A defect pair of a phosphorus atom occupying a silicon lattice site and a missing nitrogen atom in beta-Si3N4 (charge +1, spin 1/2, on the N site with 3 Si at a mean 1.74 Å, about C1 symmetry, nucleus: N with 1 P at 1.68 Å and 2 Si at 1.75 to 1.77 Å, 1.68 Å from the atom with the most spin) was studied in DFT-HSE06 (remark: this charge is never the stable one), where its isotropic part of the nitrogen-14 hyperfine tensor equals 15.4 MHz, its dipolar hyperfine coupling T of ¹⁴N (A∥ = A_iso + 2T) equals 2.37 MHz, its C_Q(¹⁴N) equals -3.04 MHz, its η equals 0.66, its spin density integrated over the atom's Voronoi cell equals 0.044 electrons and its N_s↑ − N_s↓ in the atom's PAW sphere equals 0.005 electrons.